Calculated properties

r²SCAN+rVV10 gives the ligand transfer Cl* + SiI(CH3)3 → I* + SiCl(CH3)3, which hands I to a top Mg atom (originally bonded to 5 Cl) on (10-14) MgCl2 (1.56 nm^2 surface supercell) a new iodine–magnesium bond length in the product of 2.76 Å.